Calculated properties

Q: What does r²SCAN+rVV10 give for a surface Zn atom (bonded to 5 O; 1.2 Å below the adsorbate-free surface's top heavy atom; one of 2 alike) beside the adsorbed product of the step OH* + EtSH → SEt* + H2O on ZnO(0001) (wurtzite, hydroxylated, 5.6 bridging OH/nm²) (coverage 0.92 per nm²) (remark: the slab has an unscreened polarization field; the product may have lower forms)?
A: The length of the shortest zinc–oxygen bond is 1.97 angstrom and the longest Zn–O bond is 2.23 angstrom.

Q: What does r²SCAN ΔSCF on r²SCAN+rVV10 geometries give for a C atom (in C5H9O2; bonded to H and 2 C) of reacted acetylacetone (enol) (turned into C5H9O2 (with H from the slab, on Si)) on Si0.5Ge0.5(100)-(2×1), with one H on each dimer atom (coverage 0.82 per nm²) (remark: not checked against measurements; one random arrangement of the alloy; other products may be lower)?
A: The chemical shift ΔEb of the C 1s photoelectron line, taking C attached to H and 2 other C in gaseous acetylacetone as zero is -1.80 eV, the initial-state part of the C 1s shift (relative to C bonded to H and 2 C in gaseous Hacac) is -0.23 eV and the final-state (screening) part of the C 1s shift (relative to C bonded to H and 2 C in gaseous Hacac) is -1.57 eV.